## amorphous B0.6Lu0.4O1.09N0.27 on SiGe
DFT (r2SCAN) results
remark: a learned potential made the glass; this method failed its lab check
dielectric film density: 5.568 g/cm³
insulator's high-frequency relative permittivity ε∞: 3.117